Computed values

At the ωB97M-V/SMD//B3LYP-D4 level, the cleavage of the Sn–O bond by HCl in water for the Sn(OH)F2-OSn(OH)3 cluster model of SnO2 (3 extra explicit H2O, [preassociated etchant] = 1 M, via initial coordination of the entering group to the metal) (remark: this method missed its lab check; the change with temperature is unreliable; the metal has fewer neighbors than in many solids, so may react far more easily than its film; the metal may hold too few waters; ωB97M-V's barriers on metals are below measured ones; forms with a further bridge, which can be much lower, were left out) shows a Gibbs free energy of activation ΔG‡ at 80 °C for the greatest climb from the reactants or any previously reached minimum of 57.5 kJ/mol and a log₁₀(k_TST/s⁻¹) per bond (80 °C, [preassociated etchant] = 1 M) of 4.4.
According to HSE, Fe in an interstitial position in ordered Ga0.875Al0.125As (space group F-43m) (chemically ordered alloy) (remark: a lower state may be missing; a further charge may be stable; this method missed its lab check) has a lowest thermodynamically stable charge state of 0.00 e.
At the r²SCAN level, a Ga atom (neighbours O at 1.81, 1.87 and 1.90 Å; H at 1.59 Å; nearest metal Ga at 3.12 Å; 1.59 Å from the defect) at an O vacancy holding one H (charge +1; as H on metal; the missing O was bonded to 3 Ga; nearest metals Ga at 2.0 Å, Ga at 2.0 Å, Ga at 2.2 Å, Ga at 3.1 Å and Ga at 3.3 Å) in Ga2O3 in the amorphous phase (remark: not checked against measurements; a learned potential made the glass; without the cell's charged background, about 0.2 eV higher per unit of positive charge; with the core hole its sign may differ) shows an initial-state ΔBE(Ga 1s) vs. the Ga mean in the defect-free film of 0.19 eV and a defect-induced initial-state shift in the Ga 1s binding energy of the same atom of 0.19 eV.
According to HSE06 on r2SCAN geometries, an O atom (bonded to 3 Ga; 1.91 Å from the defect) at an O vacancy (charge +2; the missing O was bonded to 1 In and 2 Ga; nearest metals Ga at 2.1 Å, Ga at 2.2 Å, In at 2.9 Å, In at 3.3 Å and Ga at 3.4 Å) in amorphous In-Ga oxide (In:Ga = 1:2) (remark: such values missed their lab check; a learned potential made the glass) has a C_Q(¹⁷O) of -3.50 MHz.
At the r²SCAN level, a Ga atom (with a share of the trapped electrons; neighbours O at 1.89, 1.89 and 2.06 Å; nearest metal Zn at 2.52 Å; 1.95 Å from the defect) at an O vacancy (charge 0; the missing O was bonded to 2 Ga and 1 Zn; nearest metals Zn at 1.5 Å, Ga at 1.9 Å, Ga at 2.4 Å, Zn at 3.2 Å and Zn at 3.4 Å) in amorphous Ga-Zn oxide (Ga:Zn = 1:2) (remark: not checked against measurements; a learned potential made the glass; with the core hole its sign may differ) shows an initial-state ΔBE(Ga 1s) vs. the Ga mean in the defect-free film of -0.01 eV and a defect-induced initial-state shift in the Ga 1s binding energy of the same atom of -0.21 eV.
According to HSE06 on r2SCAN geometries, an O atom (neighbours In at 2.14 Å (which has 6 O), In at 2.19 Å (6 O), In at 2.21 Å (6 O), In at 2.24 Å (4 O); 2.81 Å from the defect) at an O vacancy with one H 2.5 Å away (charge 0; as H on metal; the missing O was bonded to 3 In and 1 Zn; the metals nearest to the vacant site are In at 2.0 Å, In at 2.4 Å, In at 2.5 Å, In at 2.5 Å and Zn at 3.7 Å) in non-crystalline In-Zn oxide of metal composition In:Zn = 5:1 (remark: a learned potential made the glass; it may ionize in a larger cell; this form is never the stable one in HSE06) has a s-orbital spin population in the atom's PAW sphere of 0.008 electrons and a p-orbital spin population in the atom's PAW sphere of 0.053 electrons.
According to rev-vdW-DF2, substitutional Si on the Sn site in a freestanding puckered SnS monolayer (remark: the same atoms are lower as another defect; not checked against measurements) has a formation energy when neutral (from diamond-structure Si and α-Sn) of 0.85 eV.
At the LAK on r2SCAN geometries level, a Ga atom (bonded to 5 O; 3.77 Å from the defect) at interstitial H (charge -1; as H on metal; nearest metals In at 1.8 Å, Ga at 2.5 Å, Zn at 2.7 Å, In at 3.0 Å and Ga at 3.1 Å) in amorphous In-Ga-Zn-O (In:Ga:Zn = 3:2:1) (remark: such values missed their lab check; a learned potential made the glass; usually not the lowest form at this charge) shows a ⁷¹Ga quadrupole coupling constant (C_Q) of -18.9 MHz.
According to HSE06 on r2SCAN geometries, an O atom (bonded to 1 In and 2 Ga; 3.13 Å from the defect) at interstitial H (charge +1; as a hydroxyl; nearest metals Ga at 2.5 Å, Ga at 2.6 Å, In at 2.8 Å, Ga at 2.8 Å and Ga at 2.8 Å) in amorphous In-Ga oxide (In:Ga = 1:5) (remark: such values missed their lab check; a learned potential made the glass; includes a lasting rearrangement of the glass) has a C_Q(¹⁷O) of 5.57 MHz.
According to harmonic transition-state theory on optB88-vdW//rev-vdW-DF2, the splitting of surface-bound Si3H8 into adsorbed SiH3SiHSiH3 and one hydrogen adatom on the silicon-terminated (110) face of Mo3Si precovered with 14.8 fluorine atoms per square nanometer (cell cross-section 1.35 nm^2) (remark: the same calculation in rev-vdW-DF2 missed its lab check on clean surfaces' barriers; the surface itself rearranges; the layer rearranges into a lower form than its reference; counts from the reactant's rearranged layer; may include a further rebuilding of the surface) has a log10 of the backward rate constant in site⁻¹ s⁻¹ at 300 °C and unit coverages of 4.1.
According to LC-ωPBE-D3(BJ)/SMD//B3LYP-D4, the Ge-Ge bond oxidation of Ge(GeH3)(SiH3)(OH)-GeH3 (SiGe cluster model) by peracetic acid in aqueous solution (extra explicit H2O: 3, etchant: 1 mol/L, mechanism: one-step oxidation) (remark: this method missed its lab check; ωB97M-V's barriers for Ge and SiGe are far above those from measured etch rates) has a Gibbs free energy of activation ΔG‡ at 25 °C for the greatest climb from the reactants or any previously reached minimum of 140.3 kJ/mol and a log10 of the Eyring rate constant per bond (s⁻¹) at 25 °C and 1 M etchant of -11.8.
According to PBE0-D3(BJ) on r2SCAN+rVV10 geometries, the reaction La-O + CH3OH → La-OCH3 + H-O of one molecule with one La-O bond in LaAlO3 glass (for one 2.45 Å bond chosen for a low-energy transition state, attacked La bonded to 7 O, leaving O bonded to 1 Al and 2 La at 96° and 122° to that bond) (remark: a learned potential made the glass; the molecule falls apart with no barrier; the attacked bond doesn't fully break) has a computed cell bandgap at the Γ point after the reaction of 6.20 eV.